DFT results

CH3CH(CH3)OH(ads) on CH2CHCH2-precovered Ru(0001) with a CH2CHCH2 areal density of 2.9 × 10^14 cm⁻² (slab area 1.02 × 10⁻¹⁴ cm² per cell) was studied in RPBE//rev-vdW-DF2 (remark: the same calculation in rev-vdW-DF2 missed its lab check on clean surfaces; it binds differently on the clean surface), where its change in adsorption energy relative to the clean surface (positive = weaker binding) equals 0.53 eV.